Calculated properties

* MgZnO2 (Pmc2₁) with 6.25% F substitution for O (2.6×10²¹ cm⁻³), ordered alloy, periodic array of neutral dopants, site beside 2 Mg and 2 Zn, at the undoped r2SCAN lattice, site symmetry m, no spin-orbit coupling: HSE06 on r2SCAN geometries (remark: not checked against measurements) theoretical band gap Eg of the undoped host 3.845 eV
* ZnO (P63mc) with Mo on 6.25% of the Zn sites (2.6×10²¹ cm⁻³), periodic array of neutral dopants, at the undoped r2SCAN lattice, site symmetry m, no spin-orbit coupling: HSE06 on r2SCAN geometries (remark: not checked against measurements) theoretical band gap Eg of the undoped host 2.514 eV
* β-Ga2O3 (C2/m) with 8.33% V occupancy of the Ga sublattice (N_V = 3.2×10²¹ cm⁻³), ordered array of neutral impurities, 6 nearest-neighbor O, pure host's r2SCAN lattice, spin-orbit coupling neglected: HSE06 on r2SCAN geometries (remark: not checked against measurements) theoretical band gap Eg of the undoped host 4.151 eV
* F-doped 2H-WSe2 (P63/mmc, 6.25% of Se sites substituted, 2.0×10²¹ cm⁻³), layered bulk, q = 0 dopants in a periodic supercell, cell fixed at the host r2SCAN+rVV10 lattice, dopant site m, spin-orbit coupling not included: r2SCAN on r2SCAN+rVV10 geometries (remark: not checked against measurements) theoretical band gap Eg of the undoped host 1.136 eV